Cd$_3$Pt$_5$ (space group P4/mmm) was studied in r²SCAN, where its formation enthalpy equals -0.31 eV per atom.